Simulation summary

| Formula | Case | Method | Remark | Energy required to fully detach neutral SiCl without re-optimisation of either fragment [eV] |
|---|---|---|---|---|
| Si(100)-(2×1), with one H on each dimer atom, then modified (H replaced by Cl: 6.8 per nm²) | recoil ejection of SiCl from the surface, kick along the outward normal to the group SiCl as a whole, which has 3 Si-Si bonds to the surface and whose Si lies 1.94 Å below the highest atom, 1.18 nm² cell at 0 K | r2SCAN+rVV10 on r2SCAN geometries | the same calculation in r2SCAN missed its lab check on differences between elements' cohesive energies | 6.50 |